Calculated properties

The (010) surface of KAsF6 (C2/m) (7.7 Å film) was studied in HSE06 hybrid DFT, where its surface formation energy equals 0.05 J m⁻². Within SCAN+rVV10, Y6Si2CI6 (C2/m, no. 12) (remark: doubtful: it includes the strain energy of another functional's geometry) is found to have a ΔH_mix relative to Y2CI2 (R-3m) and Y2SiI2 (R-3m) of 23.83 meV per atom. InGa2AlP2As2 (Fmm2, no. 42) was studied in DFT (PBEsol), where its Hill-averaged shear modulus GH equals 40.77 GPa, its E_VRH equals 103.1 GPa, its ΔH_mix relative to Ga3AlP2As2 (Fmm2) and In3AlP2As2 (Fmm2) equals 8.654 meV per atom, its ν_VRH equals 0.264, its Vickers hardness predicted by an empirical model equals 6.156 GPa and its polycrystalline longitudinal elastic wave velocity vl equals 5.309 km/s. Within HSE06 hybrid DFT, the (100) face of Pd3Se2 (Cmcm, no. 63) (7.1 Å thick layer) (remark: doubtful) is found to have a density of electronic states g(E) within roughly 0.2 eV on either side of the Fermi level of 0.393 states/eV per atom. The (11-20) face of LiBaAlF6 (P312, no. 149) (7.7 Å thick layer) was studied in vdW-DF-C09, where its ionization potential (IP) equals 7.47 eV. Within r2SCAN meta-GGA, a neutral Se-on-Te antisite (site 1 of 3) in Cd6S2SeTe3 (P3m1) (36-atom cell) is found to have an average outward displacement of the defect's nearest neighbors of -0.139 Å and a largest displacement magnitude among host-lattice atoms of 0.143 Å. Within mBEEF, CoPTe (Pca21, no. 29) is found to have an electron band mass of 1.21 mₑ. Within r2SCAN+rVV10, neutral antisite Ga on the Ni sublattice (Ga_Ni) (site 2 of 5) in CrNi14Ga (P4/mmm, no. 123) (32 atoms per supercell) is found to have a density of electronic states g(E) within roughly 0.4 eV on either side of the Fermi level of 1.028 states/eV per atom, a spin polarization ratio near the Fermi energy of -38.66 %, a net spin magnetization integrated over the cell of 19.26 μ_B and a maximum spin magnetic moment on a single atom of 2.556 μ_B. MnHfF6 (R-3, no. 148) was studied in MS-B86bl, where its maximum spin magnetic moment on a single atom equals 4.648 μ_B. HfCoAl2 (P4/mmm, no. 123) was studied in PBEsol+SOC, where its density of electronic states g(E) within roughly 0.4 eV on either side of the Fermi level equals 0.673 states/eV per atom, its maximum spin magnetic moment on a single atom equals 0.415 μ_B and its maximum absolute local orbital moment equals 0.019 μ_B. Within r2SCAN meta-GGA, Cl on the O site (Cl_O) (site 1 of 3) in PbSnO3 (C2/c, no. 15) (1/24 substitution) is found to have a cell length a of 10.25 Å, a b-axis length of 5.793 Å, a c-axis lattice parameter of 10.26 Å, a ⟨d⟩ from the doped site to its 2 NNs of 2.505 Å and a ΔV/V (per-atom volumes) of 4.964 %. Neutral antisite Sc on the Al sublattice (Sc_Al) in ScTaAl4 (F-43m, no. 216) (24-site supercell, all Δμ = 0 relative to the elemental phases) was studied in DFT-LDA (remark: doubtful: it includes the strain energy of another functional's geometry), where its defect formation energy equals 1.09 eV. Ta substituting for Nb in NbReS4 (P-1) (1 in 6) was studied in r2SCAN+rVV10+SOC (remark: doubtful: the cells may differ in a second way, such as a distortion that only some of them made, so their differences needn't come from the stated change), where its density of electronic states g(E) within roughly 0.4 eV on either side of the Fermi level equals 0.289 states/eV per atom. BaCu4P2 (C2/m, no. 12) was studied in MS0, where its density of electronic states g(E) within roughly 0.2 eV on either side of the Fermi level equals 0.355 states/eV per atom. Within r2SCAN+D3(BJ)-ATM, Bi on the Ca site (Bi_Ca) in SrCa2As2 (P-3m1, no. 164) (1/12 substitution) is found to have a substitution energy E_sub of 2.76 eV. Within HSE12s, the (010) face of In2B2PAs3 (Cm, no. 8) (3.7 Å thick layer) is found to have a calculated band-gap energy of 1.85 eV.